Computed values

Calculations on tetragonal TaPb₂YO₆ in P4/mmm (at a pressure of 8 GPa) with DFT (PBE) yield a ΔV/V_0 of -4.937 %. Calculations on zinc-blende CdSe in F-43m (+2% biaxial strain in the (001) plane, other dimensions held) with DFT (PBE) yield an orientationally averaged effective hole mass (harmonic average) of 0.118 m_0, a ΔE vs. the undeformed cell of 5.925 meV atom⁻¹ and an average in-plane stress (tensile positive) of 1.765 GPa. When unstrained CdSe (P63mc) is measured, the hole mass is 0.6 m_e. With vdW-DF-C09, we obtain for Mg2ZnO3 in Pmmm (at 4.5 GPa) an average volume per atom of 9.4 Å3/atom. Calculations on trigonal Mo₃WZr₂N₆ in P3m1 (+2% (112̄0) biaxial strain, out-of-plane dimension fixed) with DFT (r2SCAN) yield a calculated bandgap of 0.00 eV. With AM05, we obtain for TiWCu6 in Pmm2 an electronic density of states near the Fermi level (within about 0.2 eV) of 0.395 states/eV per atom. Calculations on a 2D slab of BiAgCl₄ (same cell size and shape as NaBiCl₄) with DFT (PBEsol) yield an ionization potential (IP) of 6.24 eV. With HSE06@PBE, we obtain for cubic SnSi₃C₄ in P4̄3m (uniaxial strain ∥ [111]: -1.6%) a calculated lowest direct bandgap of 2.465 eV. Calculations on orthorhombic Zr₂CSi in Pmc2₁ with RPBE yield an electronic density of states near the Fermi level (within about 0.2 eV) of 0.255 states/eV per atom. With hybrid DFT (HSE06), we obtain for rhombohedral GaIn₂ScO₆ in R3 (ε_biax = +1.5% in the (0001) plane) a calculated bandgap of 3.79 eV. With PBE+D3(BJ), we obtain for cubic strontium monoselenide (SrSe) in Fm3̄m a direction-averaged optical dielectric constant of 5.364, a static refractive index n(0) averaged over directions of 2.316 and a n_e − n_o of 0.000. Experimentally, it has an electronic permittivity of 4.8 (rock-salt) and a refractive index of 2.22 (at 589 nm). With DFT (r2SCAN), we obtain for tetragonal Cr₂Nb₂CN in P4mm (ε_biax = -0.75% in the (001) plane) an electronic density of states near the Fermi level (within about 0.2 eV) of 0.381 states/eV per atom, a ΔE vs. the undeformed cell of 2.674 meV atom⁻¹ and an average in-plane stress (tensile positive) of -5.220 GPa. With PBE+U, we obtain for orthorhombic VZn₂O₄ in Imma a total magnetic moment per atom of 0.00 μB/atom. Calculations on Sn4PbGe3 in Pm with LAK yield an electronic density of states near the Fermi level (within about 0.2 eV) of 0.049 states/eV per atom. With DFT (r2SCAN), we obtain for monoclinic Ca₂Br₃Cl in Pm (remark: doubtful) an orientationally averaged effective hole mass (harmonic average) of 1.569 m_0. Calculations on rhombohedral VZrN₂ in R3̄m with DFT (LDA) yield an electronic density of states near the Fermi level (within about 0.2 eV) of 0.504 states/eV per atom and a mean carrier speed at the Fermi energy of 4.282 10⁵ m/s. With PBE+U, we obtain for tetragonal MnNa₂RbF₅ in P4/mbm an average volume per atom of 16.2 Å3/atom. Calculations on Sc2TaBiO8 in I-4 (on the lattice of Sc2TaNbO8) with r2SCAN+rVV10 yield an orientationally averaged effective hole mass (harmonic average) of 1.772 m_0. Calculations on trigonal Sn₂MoS₂Se₄ in P3̄m1 (at a pressure of 3 GPa) with rev-vdW-DF2 (remark: doubtful) yield an electronic density of states near the Fermi level (within about 0.2 eV) of 0.214 states/eV per atom. Calculations on orthorhombic Al₂Ga₂SbAs₃ in Fmm2 (at a pressure of 2 GPa) with DFT (PBEsol) yield a cell parameter a of 8.117 Å, a b of 8.114 Å, a lattice parameter c of 11.45 Å, a volumetric mass density of 4.757 g/cm3, a mean nearest-neighbour distance of 2.457 Å and a minimum first-shell distance around Al of 2.433 Å. With DFT (PBEsol), we obtain for rhombohedral Sc₃GaO₆ in R3 (ε_biax = +1% in the (0001) plane) a ΔE vs. the undeformed cell of 2.395 meV atom⁻¹ and an average in-plane stress (tensile positive) of 3.680 GPa. With PBE+D3, we obtain for trigonal Cd₂CaP₂ in P3̄m1 a m_e* of 0.12 m_0. Calculations on orthorhombic AlBiO₃ in Pmm2 with revPBE+D3(BJ) (remark: doubtful) yield an electronic density of states near the Fermi level (within about 0.2 eV) of 0.102 states/eV per atom. With DFT (PBEsol), we obtain for rhombohedral In₂Sc₂YN₅ in R3m (ε_biax = -1% in the (0001) plane) an average volume per atom of 12.2 Å3/atom. Calculations on rhombohedral RuSc₂LaO₆ in R3 with DFT (PBEsol) yield an average volume per atom of 12.4 Å3/atom.